formula & symmetry & system & theory & remark & result \\
\hline
monoclinic HfO2 & #14 & complex formed by a niobium-for-hafnium substitution and a hydrogen interstitial defect, charge +1, spin 1/2, about C1 symmetry, nucleus: O with 1 Nb at 2.15 Å and 3 Hf at 2.16 to 2.24 Å, 2.15 Å from the atom with the most spin & PBEsol on HSE06 geometries & - & Fermi contact hyperfine coupling a_iso of ¹⁷O -0.41 MHz; anisotropic ¹⁷O hyperfine coupling constant b (A∥ = a + 2b) -3.14 MHz; ¹⁷O nuclear quadrupole coupling e²Qq/h 1.01 MHz; site spin magnetisation (Voronoi-cell integration) 0.025 electrons \\
OH-capped Si(111) with 5.2 OH per nm² swapped for Cl (one OH on every top Si before exchange) & - & 1.15 nm² cell & HSE06//r2SCAN+rVV10 & r2SCAN+rVV10 missed its lab check on level shifts & E_vac(modified) − E_vac(unmodified), each relative to the potential deep in the slab 1.09 eV \\
gas-phase dissociative ionization e⁻ + SnH2(NMe2) → SnH2 + NMe2⁺ (rearranged) + 2 e⁻ & - & - & B2GP-PLYP-D3(BJ)//ωB97X-D3(BJ) & not checked against measurements & minimum energy thermochemically required for the reaction at 0 K 7.37 eV \\
a-In-Ga-O (cation ratio In:Ga = 1:5) & - & O atom (bonded to 3 Ga; 2.52 Å from the defect) at an O vacancy holding one H (charge -1; as H on metal; the missing O was bonded to 1 In and 2 Ga; nearest metals Ga at 1.3 Å, Ga at 1.8 Å, In at 2.4 Å, Ga at 3.1 Å and Ga at 3.6 Å) & LAK on r2SCAN geometries & such values missed their lab check; a learned potential made the glass; the structure isn't a minimum in HSE06; it may ionize in a larger cell; metals trap two of the electrons, and in HSE06 such forms are almost never as stable as charge +1 & ¹⁷O NMR quadrupolar coupling parameter C_Q 4.02 MHz \\
one Br atom on free-standing graphene with a 21.8° tilt boundary of pentagons and heptagons & - & where it lands & r2SCAN+rVV10 & the spin state depends on the k-mesh & net spin magnetisation 0.98 μ_B \\
α-Al2O3 & - & complex formed by a zinc-for-aluminum substitution and a hydrogen interstitial defect, charge +2, spin 1, about C1 symmetry, nucleus: O with 3 Al at 1.91 to 2.00 Å, with the most spin & r2SCAN on HSE06 geometries & in a test radical the isotropic part was over 25% off the all-electron value & Fermi contact hyperfine coupling a_iso of ¹⁷O -47.3 MHz; anisotropic ¹⁷O hyperfine coupling constant b (A∥ = a + 2b) -54.3 MHz \\
the reaction HI* → H* + I* on Ru(0001) precovered with 2.5 acac per nm² & - & 1.59 nm² cell, acac: acetylacetonate & optB88-vdW//rev-vdW-DF2 & the same calculation in rev-vdW-DF2 missed its lab check on clean surfaces' barriers; the layer rearranges into a higher form than its reference, and a lower one may exist; a lower path, on which other bonds change too, may exist; the saddle is mainly another motion than the bond's breaking & reverse reaction barrier with respect to separately adsorbed products 2.91 eV \\
first TS on the Si–O cleavage pathway for water attack on the SiO2 model cluster SiF3-OSi(OH)3 in aqueous solution & - & 6 further explicit waters, in pure water, associative path; at this point: Si-O forms & B3LYP-D4/C-PCM & - & distance between the central Si and the leaving O 1.589 angstrom; imaginary frequency magnitude 130 cm^-1; bond-forming Si–O distance 2.274 angstrom; forming bond–leaving group bond angle 83 deg \\
alpha-quartz SiO2 & #154 & complex formed by a zirconium-for-silicon substitution and a zirconium-for-silicon substitution, charge +1, spin 1/2, about C1 symmetry, nucleus: Zr with 6 O at 1.90 to 2.83 Å, part of the defect, 2.17 Å from the atom with the most spin & DD-PBE0 on HSE06 geometries & the isotropic part is numerically unsure by about 3 MHz; the isotropic part lacks core polarization & isotropic component of the ⁹¹Zr hyperfine tensor 19.0 MHz \\
aqueous Ge-Si scission with OH⁻ as the etching species (GeH2F-SiH3 cluster for SiGe) & - & 3 further explicit waters, etchant at 1 mol/L, associative path & DLPNO-CCSD(T)/CBS//B3LYP-D4 plus ωB97M-V/SMD solvation & this method missed its lab check; the change with temperature is unreliable; ωB97M-V's barriers for Ge and SiGe are far above those from measured etch rates & log10 of the pseudo-first-order Eyring rate constant per bond in s⁻¹ at 80 °C and 1 mol/L etchant -3.3 \\
amorphous mixed oxide of indium, gallium and zinc in the atomic proportions 4:1:1 & - & In atom (with a share of the trapped electrons; neighbours O at 2.20, 2.21, 2.23 and 2.34 Å; nearest metal Ga at 2.82 Å; 4.95 Å from the defect) at an O vacancy holding one H (charge -1; as H on metal; the missing O was bonded to 2 In, 1 Ga and 1 Zn; nearest metals Zn at 2.0 Å, In at 2.2 Å, In at 2.3 Å, Ga at 2.5 Å and Ga at 3.3 Å) & LAK on r2SCAN geometries & such values missed their lab check, which had only other elements; a learned potential made the glass; it may ionize in a larger cell; metals trap two of the electrons, and in HSE06 such forms are almost never as stable as charge +1 & ¹¹⁵In NQCC (C_Q) 181 MHz; electric field gradient asymmetry parameter 0.72 \\
dissociation of adsorbed Al(CH3)3 into adsorbed Al(CH3)2 and adsorbed CH3 on Rh(111) bearing 1.9 acetylacetonate ligands per nm² & - & 1.57 nm² cell, acac: acetylacetonate & rev-vdW-DF2 & this method missed its lab check on clean surfaces' barriers; an adsorbed state may be short-lived & forward activation barrier from the adsorbed reactant 0.07 eV \\